Calculated properties

YPt2Ge (yttrium platinum germanide) [Pnma, orthorhombic] by r2SCAN+rVV10 → net magnetic moment μ 0.00 μB per atom
Hf2AuN [P63/mmc] by r²SCAN → crystal density 14.88 g/cm3, atomization energy per atom 6.42 eV per atom, density of states at the Fermi level 0.286 per eV per atom
BiScTe3 (bismuth scandium telluride) [R3m, rhombohedral] by r2SCAN+D4 → formation enthalpy -0.83 eV per atom
Sc5Te2 (scandium telluride) [Cmcm, orthorhombic], (010) surface by r²SCAN → γ_surf 0.94 J m⁻²
Sn15IrTe16 [Im-3m] by r2SCAN+rVV10 → bulk elastic modulus 47 GPa
pyrochlore Ru2Ca2O7 by r²SCAN → rigidity modulus 95 GPa, Young's modulus of elasticity 240 GPa
thorium nitride iodide [P4/nmm, tetragonal] by the RPA on parting layers (on PBEsol's orbitals, with r2SCAN+D4's spacing and relaxation) → E_exf (RPA) 11.8 meV/Å²
LiScNiSn intermetallic [F-43m, cubic] by r²SCAN → calculated band gap E_g 0.54 eV
HgCu2SiTe2Se2 [C2, monoclinic] by r²SCAN → rigidity modulus 25 GPa, Young's modulus of elasticity 65 GPa
Ti4CuN2 (titanium copper nitride) [Cmcm, orthorhombic] by r2SCAN+rVV10 → bulk elastic modulus 209 GPa
MnP-type palladium monosilicide [Pnma, orthorhombic], (011) surface, sites: 2 by RPA, on RPBE's structures → ΔE_ads of CO at the RPA level -0.14 eV
SrGa4O7 (strontium gallium oxide) [C2/c, monoclinic], (111) surface by r2SCAN+rVV10 → ionisation energy 5.91 eV